## LiMgBS3 (Cc)
HSEsol results
remark: without LO-TO splitting
top optical phonon: 896 cm-1

## rhombohedral LiCuAl7O14H5 (R3m, no. 160)
r2SCAN results
remark: without LO-TO splitting
top optical phonon: 2042 cm-1

## Sr4Be2GeSi3O14 (Cm)
r2SCAN results
remark: without LO-TO splitting
top optical phonon: 989 cm-1

## rhombohedral LiGaTi2O6 (R3, no. 146)
r2SCANh results
remark: without LO-TO splitting
top optical phonon: 817 cm-1

## tetragonal Ra(N3)F (P4/nmm, no. 129)
HSE06 results
remark: without LO-TO splitting
top optical phonon: 2239 cm-1

## orthorhombic SrB2O4 (Pbcn, no. 60)
r2SCAN+rVV10 results
remark: without LO-TO splitting
top optical phonon: 1598 cm-1

## pseudobrookite Fe2TiO5
r2SCAN+U results
remark: without LO-TO splitting
top optical phonon: 784 cm-1

## orthorhombic PdU2S4 (Fdd2, no. 43)
PBEsol+U results
remark: without LO-TO splitting
top optical phonon: 328 cm-1